Simulation summary

| Crystal | Case | Method | Remark | Result |
|---|---|---|---|---|
| the aqueous cleavage of the Mo-O bond of MoO2(OH)-OMoO2OH (a cluster model of MoO3) by H2O2 (keeping its O-O bond) | 3 further explicit waters, etchant at 1 mol/L, a path on which the metal first binds the new group | ωB97M-V/SMD//B3LYP-D4 | this method missed its lab check; no saddle was found, so a constrained structure stands in for it; includes the metal's uptake of water; the metal may hold too few waters; forms with a further bridge, which can be much lower, were left out | Gibbs energy of the first transition state relative to the separated reactants (Mo-O forms, 25 °C) 31.1 kJ/mol |
| the aqueous cleavage of the Si-N bond of Si(NHSiH3)3-NH2 (a cluster model of silicon nitride) by H2SO4 | 3 further explicit waters, etchant at 1 mol/L, its parts already together, associative path | LC-ωPBE-D3(BJ)/SMD//B3LYP-D4 | this method missed its lab check; in ωB97M-V/SMD it lies below a neighboring minimum, so is no barrier from that side | Gibbs energy of the first transition state relative to the separated reactants (Si-O forms and H transfer, 25 °C) -10.7 kJ/mol |
| Si–O bond cleavage in Si(OSiH3)2F-OSiH3 (a cluster model of SiO2) by H2O2 in aqueous solution with the reagent's O–O bond left intact | plus 3 explicit H2O, etchant conc. 1 M, proceeding associatively | ωB97M-V/SMD//B3LYP-D4 | this method missed its lab check; in ωB97M-V/SMD it lies below a neighboring minimum, so is no barrier from that side | Gibbs energy of the first transition state relative to the separated reactants (Si-O forms and H transfer, 25 °C) 54.7 kJ/mol |
| reaction of the OH⁻ anion with Si(OSiH3)2F–OSiH3 (model compound for SiO2) that cleaves the Si–O linkage in water | plus 3 explicit H2O, etchant conc. 1 M, proceeding associatively | PBE0-D3(BJ)/SMD//B3LYP-D4 | this method missed its lab check; no saddle was found, so a constrained structure stands in for it | Gibbs energy of the first transition state relative to the separated reactants (Si-O forms, 25 °C) 46.5 kJ/mol |
| hydrolytic cleavage of the germanium–silicon bond of the SiGe model compound Ge(SiH3)2F-SiH3 by H2O in an aqueous medium | pure water, 3 explicit water molecules added, via the associative pathway | ωB97M-V/C-PCM//B3LYP-D4 | this method missed its lab check; no saddle was found, so a constrained structure stands in for it | Gibbs energy of the first transition state relative to the separated reactants (Ge-O forms, 25 °C) 37.3 kJ/mol |
| water attack on the SiN_x model cluster SiF3-N(SiH3)2 in the aqueous phase with rupture of the Si–N bond | pure water, 3 explicit water molecules added, via the associative pathway | r²SCAN-D4/SMD//B3LYP-D4 | this method missed its lab check; no saddle was found, so a constrained structure stands in for it | Gibbs energy of the first transition state relative to the separated reactants (Si-O forms and H transfer, 25 °C) 33.0 kJ/mol |
| aqueous cleavage of the Si-Si bond of Si(OSiH3)(SiH3)(OH)-SiH3 (a cluster model of silicon with oxygen) by HF | plus 3 explicit H2O, etchant conc. 1 M, proceeding associatively | ωB97M-V/SMD//B3LYP-D4 | this method missed its lab check; in ωB97M-V/SMD it lies below a neighboring minimum, so is no barrier from that side | Gibbs energy of the first transition state relative to the separated reactants (Si-F forms and 2 H transfers, 25 °C) 46.8 kJ/mol |
| reaction of the H2PO4⁻ anion with Hf(OH)3–OHf(OH)3 (model compound for HfO2) that cleaves the Hf–O linkage in water | 3 additional explicit H₂O, etchant at 1 mol L⁻¹, path starting with binding of the new group at the metal center | ωB97M-V/SMD//B3LYP-D4 | this method missed its lab check; in ωB97M-V/SMD it lies below a neighboring minimum, so is no barrier from that side; includes the metal's uptake of water; the metal may hold too few waters; forms with a further bridge, which can be much lower, were left out | Gibbs energy of the first transition state relative to the separated reactants (Hf-O forms, 25 °C) -68.1 kJ/mol; Gibbs energy of the second transition state relative to the separated reactants (H transfer, 25 °C) -80.8 kJ/mol |
| Ge-O bond-breaking step for Ge (cluster model Ge(GeH3)3-OH) reacting with H3PO4 in water | plus 3 explicit H2O, etchant conc. 1 M, proceeding associatively | r²SCAN-D4/SMD//B3LYP-D4 | this method missed its lab check; no saddle was found, so a constrained structure stands in for it | Gibbs energy of the first transition state relative to the separated reactants (Ge-O forms, 25 °C) 54.2 kJ/mol |
| the aqueous cleavage of the Ge-Ge bond of Ge(GeH3)F2-GeH3 (a cluster model of germanium) by HF2⁻ | 3 further explicit waters, etchant at 1 mol/L, associative path | r²SCAN-D4/SMD//B3LYP-D4 | this method missed its lab check; no saddle was found, so a constrained structure stands in for it | Gibbs energy of the first transition state relative to the separated reactants (Ge-F forms and H transfer, 25 °C) 36.0 kJ/mol |
| the aqueous cleavage of the Ge-Ge bond of Ge(OH)3-GeH3 (a cluster model of germanium) by F⁻ | 3 further explicit waters, etchant at 1 mol/L, associative path | r²SCAN-D4/SMD//B3LYP-D4 | this method missed its lab check; in ωB97M-V/SMD it lies below a neighboring minimum, so is no barrier from that side | Gibbs energy of the first transition state relative to the separated reactants (Ge-F forms, 25 °C) 28.0 kJ/mol |
| the aqueous oxidation of the Si-H bond of SiH(SiH3)2-H (a cluster model of silicon) by HO2⁻ | 1 further explicit water, etchant at 1 mol/L, multistep oxidation | PBE0-D3(BJ)/SMD//B3LYP-D4 | this method missed its lab check; in ωB97M-V/SMD it lies below a neighboring minimum, so is no barrier from that side; with so few waters the separated reactants lie too high, so the etchant seems too reactive | Gibbs energy of the first transition state relative to the separated reactants (Si-O forms, 25 °C) 27.3 kJ/mol |
| Ge–O bond cleavage in Ge(OH)F2-OGe(OH)3 (a cluster model of GeO2) by HF together with H3O⁺ in aqueous solution | 3 more waters included explicitly, 1 mol dm⁻³ etchant with its components already associated, proceeds associatively | LC-ωPBE-D3(BJ)/SMD//B3LYP-D4 | this method missed its lab check; in ωB97M-V/SMD it lies below a neighboring minimum, so is no barrier from that side | Gibbs energy of the first transition state relative to the separated reactants (Ge-F forms and H transfer, 25 °C) 30.3 kJ/mol; Gibbs energy of the third transition state relative to the separated reactants (H transfer, 25 °C) -14.9 kJ/mol |
| cleavage of the Ge–O bond by HF in water for the Ge(OH)F2-OGe(OH)3 cluster model of GeO2 | plus 3 explicit H2O, etchant conc. 1 M, proceeding associatively | PBE0-D3(BJ)/SMD//B3LYP-D4 | this method missed its lab check; in ωB97M-V/SMD it lies below a neighboring minimum, so is no barrier from that side | Gibbs energy of the first transition state relative to the separated reactants (Ge-F forms and H transfer, 25 °C) 17.3 kJ/mol; Gibbs energy of the third transition state relative to the separated reactants (H transfer, 25 °C) -5.5 kJ/mol; Gibbs energy of the fourth transition state relative to the separated reactants (H transfer, 25 °C) -1.3 kJ/mol |
| SiHF2-H oxidation at the Si-H bond (oxidant: HO2⁻, solvent: water) | extra explicit H2O: 3, etchant: 1 mol/L, reaction type: multistep oxidation | ωB97M-V/SMD//B3LYP-D4 | this method missed its lab check; no saddle was found, so a constrained structure stands in for it | Gibbs energy of the first transition state relative to the separated reactants (Si-O forms and H transfer, 25 °C) 20.4 kJ/mol |
| aqueous oxidation of the Si-Si bond of Si(OSiH3)3-SiH3 (a cluster model of silicon under its native oxide) by HO2⁻ | extra explicit H2O: 3, etchant: 1 mol/L, reaction type: multistep oxidation | ωB97M-V/C-PCM//B3LYP-D4 | this method missed its lab check; no saddle was found, so a constrained structure stands in for it | Gibbs energy of the first transition state relative to the separated reactants (Si-O forms, 25 °C) 37.6 kJ/mol |
| aq. HO2⁻ oxidation of Ga(OH)2(H2O)-PH2 (Ga-P bond, cluster model for GaP) | extra explicit H2O: 3, etchant: 1 mol/L, reaction type: multistep oxidation | ωB97M-V/SMD//B3LYP-D4 | this method missed its lab check; probably too high, as this functional overestimates saddles with a long O-O bond; includes the metal's uptake of water; the metal may hold too few waters | Gibbs energy of the first transition state relative to the separated reactants (P-O forms and O-O breaks, 25 °C) 60.6 kJ/mol |
| the aqueous oxidation of the Si-Si bond of Si(SiH3)(OH)2-SiH3 (a cluster model of silicon) by H2O2 with F⁻ | 3 further explicit waters, etchant at 1 mol/L, its parts already together, multistep oxidation | ωB97M-V/C-PCM//B3LYP-D4 | this method missed its lab check; in ωB97M-V/SMD it lies below a neighboring minimum, so is no barrier from that side | Gibbs energy of the first transition state relative to the separated reactants (Si-O forms and H transfer, 25 °C) 49.0 kJ/mol |
| the aqueous cleavage of the Si-O bond of Si(OSiH3)3-OH (a cluster model of SiO2) by water | 3 further explicit waters, in pure water, associative path | PBE0-D3(BJ)/SMD//B3LYP-D4 | this method missed its lab check; in ωB97M-V/SMD it lies below a neighboring minimum, so is no barrier from that side | Gibbs energy of the first transition state relative to the separated reactants (Si-O forms, 25 °C) 61.7 kJ/mol; Gibbs energy of the second transition state relative to the separated reactants (H transfer, 25 °C) 75.1 kJ/mol; Gibbs energy of the third transition state relative to the separated reactants (H transfer, 25 °C) 73.2 kJ/mol; Gibbs energy of the fourth transition state relative to the separated reactants (Si-O breaks, 25 °C) 54.8 kJ/mol |
| aqueous cleavage of the Ge-Ge bond of GeH3-GeH3 (a cluster model of germanium) by water | direct pathway with no adduct intermediate, in pure water, 3 extra water molecules treated explicitly | ωB97M-V/SMD//B3LYP-D4 | this method missed its lab check; no saddle was found, so a constrained structure stands in for it | Gibbs energy of the first transition state relative to the separated reactants (Ge-O forms and Ge-Ge breaks, 25 °C) 165.8 kJ/mol |
| splitting of the Ge-H bond of the SiGe model compound Ge(SiH3)F2-H by the F⁻ anion in water | plus 3 explicit H2O, etchant conc. 1 M, proceeding associatively | PBE0-D3(BJ)/SMD//B3LYP-D4 | this method missed its lab check; no saddle was found, so a constrained structure stands in for it; in ωB97M-V/SMD it lies below a neighboring minimum, so is no barrier from that side | Gibbs energy of the first transition state relative to the separated reactants (Ge-F forms, 25 °C) 32.8 kJ/mol |
| reaction of the OH⁻ ion with Ge(SiH3)2F-H (a cluster model of SiGe) in water that breaks the Ge-H bond | plus 3 explicit H2O, etchant conc. 1 M, proceeding associatively | ωB97M-V/SMD//B3LYP-D4 | this method missed its lab check; in ωB97M-V/SMD it lies below a neighboring minimum, so is no barrier from that side | Gibbs energy of the first transition state relative to the separated reactants (Ge-O forms and 2 H transfers, 25 °C) 30.2 kJ/mol |
| aqueous reaction in which HF breaks the Ge-Ge bond of the Ge model cluster Ge(GeH3)F2-GeH3 | direct mechanism with no adduct intermediate, 3 additional explicit waters, etchant concentration 1 mol/L | r²SCAN-D4/SMD//B3LYP-D4 | this method missed its lab check; the vibrations don't confirm a saddle | Gibbs energy of the first transition state relative to the separated reactants (Ge-F forms, Ge-Ge breaks and 2 H transfers, 25 °C) 140.2 kJ/mol |
| the aqueous cleavage of the Si-C bond of SiF3-CH3 (a cluster model of a low-k organosilicate) by HF | 1 further explicit water, etchant at 1 mol/L, associative path | ωB97M-V/C-PCM//B3LYP-D4 | this method missed its lab check; in ωB97M-V/SMD it lies below a neighboring minimum, so is no barrier from that side | Gibbs energy of the first transition state relative to the separated reactants (Si-F forms and H transfer, 25 °C) 58.4 kJ/mol |
| HF-promoted aqueous Si–Br hydrolysis in Si(SiH3)3–Br (a model cluster for Si after halogen etching) | plus 3 explicit H2O, etchant conc. 1 M, proceeding associatively | ωB97M-V/C-PCM//B3LYP-D4 | this method missed its lab check; no saddle was found, so a constrained structure stands in for it | Gibbs energy of the first transition state relative to the separated reactants (Si-O forms, 25 °C) 45.1 kJ/mol |
| Ge-Ge scission by HF2⁻(aq) (Ge model cluster: GeH2(OH)-GeH3) | direct mechanism with no adduct intermediate, 3 additional explicit waters, etchant concentration 1 mol/L | PBE0-D3(BJ)/SMD//B3LYP-D4 | this method missed its lab check; the vibrations don't confirm a saddle | Gibbs energy of the first transition state relative to the separated reactants (Ge-F forms and Ge-Ge breaks, 25 °C) 129.1 kJ/mol |
| Si-C bond breaking by acid hydrolysis (H3O⁺, aqueous) in the SiF3-CH3 cluster model of a low-dielectric-constant organosilicate | plus 2 explicit H2O, etchant conc. 1 M, proceeding associatively | ωB97M-V/C-PCM//B3LYP-D4 | this method missed its lab check; in ωB97M-V/SMD it lies below a neighboring minimum, so is no barrier from that side; probably too high, as the hydronium must stay beside the bond | Gibbs energy of the first transition state relative to the separated reactants (Si-O forms, 25 °C) 68.1 kJ/mol |
| oxidation of the Si–H bond in the SiGe cluster model Si(GeH3)F2–H by HO2⁻ in water | extra explicit H2O: 3, etchant: 1 mol/L, reaction type: multistep oxidation | r²SCAN-D4/SMD//B3LYP-D4 | this method missed its lab check; no saddle was found, so a constrained structure stands in for it | Gibbs energy of the first transition state relative to the separated reactants (Si-O forms, 25 °C) 26.6 kJ/mol |
| aqueous cleavage of the Si-O bond of Si(CH3)-O at a corner of the cage Si4O6, whose other corners bear H (a cluster model of a low-k organosilicate) by H3PO4 | plus 3 explicit H2O, etchant conc. 1 M, proceeding associatively | r²SCAN-D4/SMD//B3LYP-D4 | this method missed its lab check; in ωB97M-V/SMD it lies below a neighboring minimum, so is no barrier from that side | Gibbs energy of the first transition state relative to the separated reactants (Si-O forms and H transfer, 25 °C) 54.1 kJ/mol |
| the aqueous oxidation of the Ge-H bond of Ge(GeH3)2F-H (a cluster model of germanium) by H2O2 | 3 further explicit waters, etchant at 1 mol/L, multistep oxidation | LC-ωPBE-D3(BJ)/SMD//B3LYP-D4 | this method missed its lab check; in ωB97M-V/SMD it lies below a neighboring minimum, so is no barrier from that side | Gibbs energy of the first transition state relative to the separated reactants (Ge-O forms and 2 H transfers, 25 °C) 64.1 kJ/mol |
| Zn-O bond cleavage in Zn(OH)(H2O)2-OZn(OH)(H2O)2 (a cluster model for In, Ga, Zn or Sn oxides such as IGZO or ITO) by aqueous H3PO4 | 3 additional explicit H₂O, etchant at 1 mol L⁻¹, path starting with binding of the new group at the metal center | LC-ωPBE-D3(BJ)/SMD//B3LYP-D4 | this method missed its lab check; in ωB97M-V/SMD it lies below a neighboring minimum, so is no barrier from that side; includes the metal's uptake of water; the metal may hold too few waters; forms with a further bridge, which can be much lower, were left out | Gibbs energy of the first transition state relative to the separated reactants (Zn-O forms, 25 °C) -60.7 kJ/mol |
| the aqueous cleavage of the Si-N bond of SiF3-N(SiH3)2 (a cluster model of silicon nitride) by HF2⁻ | 3 further explicit waters, etchant at 1 mol/L, associative path | ωB97M-V/C-PCM//B3LYP-D4 | this method missed its lab check; in ωB97M-V/SMD it lies below a neighboring minimum, so is no barrier from that side | Gibbs energy of the first transition state relative to the separated reactants (Si-F forms and H transfer, 25 °C) 31.4 kJ/mol |